First-principles data

EAM (force field) predicts that Ni₂PtCo₂ (C2/m, No. 12) has a K0 of 195 GPa. PBEsol+D3(BJ) predicts that the (0001) surface plane of Bi (bismuth) (P6₃/mmc, No. 194) (film thickness 10.4 Å) (remark: doubtful) has a density of states N(E) averaged over approximately EF ± 0.2 eV of 0.361 states/eV per atom. r2SCAN gives HgCd₅Te₆ (P31m, No. 157) a harmonic average of the effective mass of holes over crystal directions of 0.200 m_0 and a mixing energy relative to HgTe and CdTe in the P63mc structure of 2.236 meV/atom. GW (G₀W₀@r2SCAN) gives Se substituting for O (site 3 of 3) in Na3InP2O8 (C2/m) (1 in 24) a calculated width of the largest electronic gap close to EF of 5.804 eV and a calculated E_gap (HOMO-LUMO) of 5.804 eV.